Computed values

r²SCAN run on amorphous InGaZnO4 with a low mass density of 4.75 g cm⁻³, Zn atom (bonded to 4 O at 1.96 to 2.10 Å), defect-free, quenched sample 2 (remark: such values missed their lab check; a learned potential made the glass) finished: ⁶⁷Zn quadrupole coupling constant (C_Q) = -18.0 MHz, asymmetry ηQ of the quadrupole coupling tensor = 0.73